formula & space group & case & method & remark & result & observed \\
\hline
TiSn$_2$SSe$_5$ & P3m1 & - & mBEEF & - & hole conductivity effective mass (directional harmonic mean) 1.045 m_e & - \\
PtIr & I4$_1$/amd & - & DFT (r2SCAN) & - & density 21.86 g/cm³; mean nearest-neighbor separation 2.748 Å; unit-cell edge length a 3.887 Å; unit-cell parameter c 7.790 Å; average distance from the Pt site to its 12 nearest neighbors 2.750 Å & - \\
AuCl3 & P21/c & +3% shear strain between [001] and [010] & evGW@r²SCAN & - & strong-absorption onset (α = 10 μm⁻¹) 4.260 eV; 589 nm reflectivity 12.09 %; index of refraction at 589 nm 2.066; 589 nm extinction coefficient 0.000; index of refraction at 193 nm 2.856; 193 nm extinction coefficient 0.904 & - \\
CuAgNi$_4$ & Amm2 & - & DFT (PBEsol) & without LO-TO splitting & highest phonon wavenumber at q = 0 (without LO–TO splitting) 274 1/cm & - \\
IrCsF$_6$ & R-3m & +0.75% uniaxial deformation along [0001] & DFT (PBEsol) & - & net magnetic moment μ 0.25 Bohr magnetons per atom & - \\
Al4SnC2Se & P-6m2 & - & DFT (r2SCAN) & - & volume per atom 14.0 Å³ per atom & - \\
Ti$_3$V$_2$Si$_4$ & P2$_1$/c & - & DFT (r2SCAN) & - & volume per atom 14.4 Å³ per atom & - \\
Ar & Fm-3m & P = 4.5 GPa & HSE06+D3 & - & theoretical E$_g$^dir 10.91 eV; hole conductivity effective mass (directional harmonic mean) 1.592 m_e & Ar (fcc, Fm-3m) at ambient pressure: band gap = 14.2 eV \\
Mg3Pt4Al & I4/mmm & - & r²SCAN+SOC & - & density of states within about 0.2 eV of the Fermi energy 0.200 states/eV per atom & - \\
Fe2Pd8Ga & C2/m & - & PET-OMat-S (machine-learned potential) & without LO-TO splitting & highest phonon wavenumber at q = 0 (without LO–TO splitting) 236 1/cm & - \\
BaC$_4$O$_4$ & I4$_1$/amd & - & MACE-MPA-0 (machine-learned potential) & - & c$_{11}$ 79.69 GPa; c$_{12}$ 7.57 GPa; c$_{13}$ 29.52 GPa; c$_{33}$ 138.4 GPa; c$_{44}$ -0.46 GPa & - \\
AlMnLa$_2$O$_6$ & P4/mmm & - & DFT (LDA) & - & net magnetic moment μ 0.40 Bohr magnetons per atom & - \\
LaCmBr$_3$Cl$_3$ & P-6 & - & hybrid DFT (HSE06) & - & maximum atom-resolved spin moment 6.788 μ_B & - \\
AlAgZr & P-62m & - & PET-MAD-S 1.6 (machine-learned potential) & - & c$_{44}$ 69.83 GPa; Voigt-Reuss-Hill Poisson ratio ν$_{VRH}$ 0.317; polycrystalline longitudinal sound velocity 5.145 km/s; S-wave velocity of the polycrystalline material 2.664 km/s; Θ$_D$ (elastic) 334.6 K & - \\
TcCuF6 & R-3 & +0.75% biaxial strain in the (0001) plane & SevenNet-0 (machine-learned potential) & - & volume per atom 14.3 Å³ per atom & - \\
NaCrSe2 & P-3m1 & at 1.5 GPa & DFT (r2SCAN) & - & maximum atom-resolved spin moment 3.061 μ_B; atomic orbital magnetic moment (most magnetic element) 0.004 μ_B & NaCrSe2 (R-3m) at ambient pressure: ordered moment = 2.3 μB (for Cr, neutron diffraction) \\
ordered Hf$_{0.5}$Zr$_{0.25}$Ti$_{0.25}$N & C2/m & ε$_{biax}$ = +1.5% in the (100) plane & DFT (PBEsol) & - & volume per atom 11.2 Å³ per atom & - \\
InScTe$_2$ & R-3m & - & MACE-MPA-0 (machine-learned potential) & - & lowest optical-branch frequency at the BZ center (negative for an imaginary mode) 45.70 1/cm & - \\
GaAl3P3As & R3m & - & DFT (r2SCAN) & - & bulk elastic modulus 86 GPa & - \\
MnNa$_2$F$_6$ & P-31m & - & PET-OMat-S (machine-learned potential) & - & lowest optical-branch frequency at the BZ center (negative for an imaginary mode) 20.35 1/cm & - \\
TaInO$_4$ & Cmc2$_1$ & - & SevenNet-l3i5 (machine-learned potential) & - & ΔH$_f$ -2.23 eV atom⁻¹ & - \\
RuO4 & C2/c & +2% biaxial strain in the (001) plane & PET-OMat-S+D3(BJ) (machine-learned potential) & - & elastic strain energy 1.134 meV per atom; average in-plane normal stress (+ tensile, − compressive) 0.510 GPa & - \\
PdFe$_3$Mn$_4$ & Fmmm & - & RPA@PBEsol & doubtful: it includes the strain energy of another functional's geometry & ΔH$_f$ 0.12 eV atom⁻¹ & - \\
Al$_2$YLaO$_6$ & Imm2 & P = 9 GPa & vdW-DF-cx & - & theoretical band gap 4.08 eV & - \\